DFT results

Task: estimate the r2SCAN meta-GGA result for an In atom (bonded to 6 O; 2.76 Å from the defect) at interstitial H (charge -1; as a hydroxyl; nearest metals Ga at 2.5 Å, Ga at 2.6 Å, In at 2.8 Å, Ga at 2.8 Å and Ga at 3.6 Å) in amorphous 1:4:1 indium-gallium-zinc oxide (remark: such values missed their lab check, which had only other elements; a learned potential made the glass; metals trap two of the electrons, and in HSE06 such forms are almost never as stable as charge +1; the sign means little, as η is near 1).
Answer: quadrupole coupling C_Q of ¹¹⁵In -159 MHz and field-gradient asymmetry η 0.97

Q: What does rev-vdW-DF2 give for H adatom on the mixed Co/Si-terminated CoSi(100) surface with 1.9 Cp per nm² preadsorbed (1.56 nm² cell) (remark: this method missed its lab check on clean surfaces; the clean surface's cell may differ in width)?
A: The change in adsorption energy from the clean surface (positive if weaker) is -0.03 eV.

Q: What does HSE06 on r²SCAN+rVV10 geometries give for tetragonal Hf$_{0.5}$Zr$_{0.5}$O$_2$ (P42/nmc) whose O sites are 1.56% vacant, uncompensated (clamped to the polar phase's (111) plane at +2% biaxial strain, in its own lowest orientation, one quasi-random Hf16Zr16O63 cell) (remark: not checked against measurements; the tetragonal cell is distorted, and is tetragonal only on average)?
A: The highest filled level relative to the polar Pca21 film's (aligned at the anions) is 0.38 eV and the lowest empty level relative to the polar Pca21 film's (aligned at the anions) is 0.13 eV.

Q: What does r²SCAN+rVV10 give for an isolated V adatom on H-covered Ru(0001) (1 ML H, fcc sites) (remark: this method missed its lab check on barriers)?
A: The hopping diffusion barrier in the easiest direction is 0.674 eV.

Q: What does r²SCAN+rVV10 give for the ligand transfer F* + SOCl2 → Cl* + SOFCl, which hands Cl to a top Al atom (originally bonded to 4 F and 2 O) on a-AlOF (1.39 nm² cell) (remark: one site of one small amorphous model; the starting site has a lower form)?
A: The zero-point correction to the activation barrier (from the adsorbed state) is -0.03 eV, the zero-point correction to the transition-state energy (relative to the separated reactants) is 0.02 eV, the zero-point correction to the adsorption energy before reaction is 0.05 eV and the zero-point correction to the reaction energy (from the separated reactants to the separated products) is 0.00 eV.

Task: estimate the r²SCAN ΔSCF on r²SCAN+rVV10 geometries result for a C atom (bonded to H and 2 C, and to Al and Ru of the surface; one of 2 alike) of intact adsorbed (benzene)(1,3-cyclohexadiene)ruthenium on bare RuAl(110) (coverage 1.00 per nm²) (remark: its lab check passed, but had no case like this; partly dissociated, with a bond stretched by over 18%; at best metastable, as a reacted form is lower).
Answer: core-level C 1s binding energy (from the Fermi level, calibrated to one measured line) 284.52 eV

Task: estimate the r2SCAN meta-GGA result for an excess fluorine atom in a-TaC (in one cell, at the highest saddle of the easiest endless path, with nearby atoms Ta 2.13, Ta 2.16, C 2.27, Ta 2.27, C 2.32, Ta 2.34, Ta 2.67 Å away) (remark: a learned potential made the glass; no mode is imaginary here, as the unstable one also moves the host).
Answer: vibrational frequency of F in the fixed host (lowest of three modes) 131 cm⁻¹, vibrational frequency of F in the fixed host (middle of three modes) 383 cm⁻¹ and vibrational frequency of F in the fixed host (highest of three modes) 518 cm⁻¹

Task: estimate the r²SCAN+rVV10 result for the reaction NH3 → NH2* + H* (dissociative adsorption) on bare m-WO$_3$(001) (1.08 nm² cell) (remark: the saddle may be that of another motion).
Answer: zero-point correction to the activation barrier (from the adsorbed state) -0.11 eV and zero-point correction to the transition-state energy (relative to the separated reactants) 0.04 eV

Task: estimate the rev-vdW-DF2 result for the band of the skeletal bend at N bonded to two C and Hf (mixed with the skeletal bend at Hf bonded to N and six O; the lower in wavenumber of 2 such; one mode per cell) at the reacting site after the step SiMe2(NMe2)2 → SiMe2(NMe2)* + NMe2* on bare ($\bar{1}$11) surface of monoclinic HfO$_2$ (1.3 nm² cell) (remark: not checked against measurements; the product may have lower forms; less sure, as it couples to atoms that were held).
Answer: infrared intensity (per cell, field normal to the surface) 7.5 km/mol

Q: What does HSE06 on r²SCAN geometries give for an In atom (neighbours O at 2.09, 2.10, 2.12 and 2.14 Å; nearest metal Ga at 3.00 Å; 2.56 Å from the defect) at an O vacancy with one H 3.9 Å away (charge 0; as H on metal; the missing O was bonded to 1 In and 2 Ga; the metals nearest to the vacant site are Ga at 1.4 Å, In at 2.2 Å, In at 2.5 Å, In at 2.6 Å and In at 3.6 Å) in amorphous In-Ga oxide (In:Ga = 3:1) (remark: not checked against measurements; a learned potential made the glass; this method's Ga and In couplings were 30 to 70% too small in two measured radicals; the isotropic part lacks core polarization; this form is never the stable one in HSE06)?
A: The isotropic ¹¹⁵In hyperfine coupling is 275 MHz, the principal ¹¹⁵In hyperfine value (smallest in size) is 255 MHz, the principal ¹¹⁵In hyperfine value (middle in size) is 255 MHz and the principal ¹¹⁵In hyperfine value (largest in size) is 314 MHz.

Task: estimate the r²SCAN+rVV10//rev-vdW-DF2 result for the elementary step SiH$_3$N(CH$_3$)$_2$* → H* + SiH$_2$N(CH$_3$)$_2$* on an Si-terminated MnP-type RhSi(011) slab (lattice setting b < a < c) carrying 12.6 preadsorbed Si per nm² (1.58 nm² cell) (remark: the same calculation in rev-vdW-DF2 missed its lab check on clean surfaces' barriers; the search may have missed a lower arrangement of the layer; it binds differently on the clean surface).
Answer: energy of the transition state less that on the clean surface, both relative to the gas 1.27 eV

Task: estimate the r²SCAN+rVV10 result for a perovskite cell of 8 SrTiO$_3$ units with 2 of its strontium atoms replaced by lead (one quasi-random cell, stress-free, space group Pm, pseudocubic axes a ≤ b ≤ c) (remark: this method missed its lab check; the cell is polar, so this may be a frozen ferroelectric's response; omits the quantum motion that keeps real SrTiO3 non-polar).
Answer: soft-mode frequency along a 27 cm-1, soft-mode frequency along b 41 cm-1, soft-mode frequency along c 41 cm-1, soft-mode share of the ionic permittivity along a 0.65, soft-mode share of the ionic permittivity along b 0.21 and soft-mode share of the ionic permittivity along c 0.30